First-principles data

| Compound | Space group | Case | Theory | Remark | Result | expt. |
|---|---|---|---|---|---|---|
| Ta4Mo3 | R3m | - | EAM (force field) | without LO-TO splitting | top optical phonon 216 cm⁻¹ | - |
| Y3CuPd3Ga4 | Imm2 | - | PET-MAD-S 1.6 (machine-learned potential) | - | shear modulus (Hill average) 32.13 GPa; Young's modulus (Hill average) 86.90 GPa; highest zone-centre vibration of the computed cell 220.0 cm⁻¹; energy of mixing from Y3Pd4Ga4 and Y3Cu4Ga4 in the Immm structure 2.681 meV/atom; Poisson's ratio (Hill average) 0.352; longitudinal speed of sound in a polycrystal 4.327 km/s | - |
| Sm2O3 | P-3m1 | (0001) facet, 5.8-Å-thick slab | PBEsol | - | work function 4.69 eV | Sm2O3 (phase not stated): work function 2.8 eV |
| Cs2ZnSnTe4 | I-42m | (100) surface, 9.0 Å film | r2SCAN | - | surface energy 0.19 J/m² | - |
| Mo2AlC | R3m | - | r2SCAN | - | energy of formation -0.19 eV per atom | - |
| Pb2HfZrO6 | R-3 | - | TASK | - | calculated band gap 4.19 eV | - |
| Ba2Ru7O18 | P-1 | Au substituting for Ru (site 4 of 4), 1 in 7 | PBEsol+DMFT | - | largest lasting moment of a d shell in the paramagnet 1.636 μB; largest instantaneous moment of a d shell 2.234 μB | - |
| Nb3Ni5Sb5 | C2 | neutral niobium interstitial (Nb_i), calculated in a cell of 26 atoms | HSE06 | - | calculated widest gap near the Fermi level 0.416 eV; calculated gap between filled and empty levels 0.000 eV | - |
| Mg2ZnS2Se | Cmc21 | substitutional bismuth impurity at the zinc site (Bi_Zn), site fraction 1/8 | rMS-RPBEl | doubtful: it includes the strain energy of another functional's geometry | substitution energy 2.85 eV | - |
| CoAgCu4 | P4mm | (110) facet, 3.7-Å-thick slab | r2SCAN | - | net moment 0.34 μB per atom | - |
| ZnP2 | Pna21 | (100) facet, 18.4-Å-thick slab | r2SCAN | - | surface energy 0.61 J/m² | - |
| phi-AgIn2 | I4/mcm | Hf substituting for In, 1 in 16 | PBEsol | - | substitution energy 0.46 eV | - |
| Mg4Pd2Ag3 | P-3m1 | (10-10) facet, 15.6-Å-thick slab | MS1 | - | density of states within about 0.2 eV of the Fermi level 0.371 states/eV per atom | - |
| Hg3ZnSe4 | I-42m | - | r2SCAN | - | lattice constant a 6.056 Å; lattice constant c 12.06 Å | - |
| TiGeO4 | I-4m2 | (100) facet, 5.6-Å-thick slab | HSE06 | - | calculated band gap 4.00 eV | - |
| Rb4Hg2O | C2/m | (010) facet, 6.3-Å-thick slab | PBEsol | - | work function 2.14 eV | - |
| MnNi4Ge | C2/m | (100) surface, 11.2 Å film | HSEsol | - | net moment 1.06 μB per atom | - |
| InSn3 | I4/mmm | (100) facet, 7.0-Å-thick slab | HISS | doubtful: it includes the strain energy of another functional's geometry | surface energy 0.39 J/m² | - |
| Ba2CaAl2P4 | C2/m | substitutional strontium impurity at the barium site (Sr_Ba), 25% Sr doping | r²SCAN+D4 | - | calculated widest gap near the Fermi level 0.707 eV; calculated gap between filled and empty levels 0.707 eV | - |
| Al2Te3 | Cc | (010) surface, 12.7 Å film | r2SCAN | - | calculated smallest direct gap 1.674 eV | bulk Al2Te3 (wurtzite, P63mc): optical gap 2.2 eV (300 K) |
| NbPt12Al3 | P4/mmm | substitutional indium impurity at the aluminum site (In_Al) (site 2 of 2), site fraction 1/6 | r²SCAN+SOC | - | density of states within about 0.4 eV of the Fermi level 0.444 states/eV per atom | - |
| Fe3Ni8 | C2/m | - | r2SCAN | - | energy of formation -0.10 eV per atom | - |
| FeCu8 | I4/mmm | (001) facet, 3.5-Å-thick slab | PBEsol | not the ground state | net moment 0.34 μB per atom | - |
| Li3IrO4 | P-1 | - | r2SCAN | - | calculated widest gap near the Fermi level 0.852 eV; calculated gap between filled and empty levels 0.852 eV | - |